a tetragonal BaNiS2(100) slab in #129 (8.8 Å thick film) was studied in PBE, where its surface energy γ equals 0.61 J m⁻².

Within PBEsol, an orthorhombic VMnAlB2(010) slab in #38 (7.3 Å thick film) (remark: doubtful) is found to have a surface energy γ of 3.47 J m⁻².